First-principles data

compound, system, method, remark, result
oxidative addition reaction IrCl3 + SiH2Cl2 → Ir(SiH2Cl)Cl4 in the gas phase, -, PW6B95-D3(BJ)//ωB97X-D3(BJ), "the same calculation in ωB97M-V missed its lab check on transition metals' reaction enthalpies; a species has a lower, rearranged form; strong spin-orbit coupling is left out; an atom bridges the metal and another atom in the product", heat of reaction ΔH at 298 K -26.6 kJ/mol
gas-phase abstraction by a F atom from Ru(C4H6)(PhEt) giving Ru(cyclo[C(CHCH3)CHCHCHCHCH])(CH2CHCHCH2) and HF, PhEt: ethylbenzene, PW6B95-D3(BJ)//ωB97X-D3(BJ), the same calculation in ωB97M-V missed its lab check on transition metals' reaction enthalpies, heat of reaction ΔH at 298 K -194.6 kJ/mol
gas-phase oxidative addition Rh(C2H4)(acac) + HF ⟶ RhH(C2H4)F(acac), acac: acetylacetonate, r2SCAN-D4//ωB97X-D3(BJ), "the same calculation in ωB97M-V missed its lab check on transition metals' reaction enthalpies; a species has a lower, rearranged form", heat of reaction ΔH at 298 K -84.7 kJ/mol
vapor-phase ligand metathesis of WH2Cl3 with BH3 giving WH3Cl2 and BH2Cl, -, PBE0-D3(BJ)//ωB97X-D3(BJ), not checked against measurements; a structure keeps a stray imaginary mode; strong spin-orbit coupling is left out, heat of reaction ΔH at 298 K 4.7 kJ/mol
reaction of WH(CH3)5 with H2 to form WH2(CH3)4 and CH4 in the gas phase, -, CCSD(T)//ωB97X-D3(BJ), the same calculation in ωB97M-V missed its lab check on transition metals' reaction enthalpies, heat of reaction ΔH at 298 K -61.1 kJ/mol
formation of SiCl(CH2)(CH3)2 and HF from SiCl(CH3)3 and a free F atom via gas-phase abstraction, -, CCSD(T)//ωB97X-D3(BJ), -, heat of reaction ΔH at 298 K -141.7 kJ/mol
reaction of WCl2I3 with HI to form WClI4 and HCl in the gas phase, -, PBE0-D3(BJ)//ωB97X-D3(BJ), the same calculation in ωB97M-V missed its lab check on transition metals' reaction enthalpies; strong spin-orbit coupling is left out, heat of reaction ΔH at 298 K -1.1 kJ/mol
gas-phase reaction Ru(C2H5)Cp(CO)2 + SiF(OH)(OSiH3)2 → Ru(OSiF(OSiH3)2)Cp(CO)2 + C2H6, second reactant: a molecular model of a silanol beside a fluoride; surface modeled: silica, ωB97M-V//ωB97X-D3(BJ), not checked against measurements, heat of reaction ΔH at 298 K -36.8 kJ/mol; Gibbs free energy change for the reaction at 100 °C and 1 bar -15.8 kJ/mol; Gibbs free energy change for the reaction at 200 °C and 1 bar -9.7 kJ/mol; Gibbs free energy change for the reaction at 300 °C and 1 bar -3.4 kJ/mol; Gibbs free energy change for the reaction at 400 °C and 1 bar 3.1 kJ/mol